First-principles data

Crystal; Space group; Method; ε′(633 nm); Optical dielectric constant (imaginary part, 633 nm)
CaCu6Al6; Immm; r²SCAN; -4.2; 19
Mg4Zn5; I4/mmm; r²SCAN; -34; 22
Mg6InGa6; Immm; r²SCAN; -32; 15
Ca3InO; Pm-3m; r²SCAN; 5.9; 5.0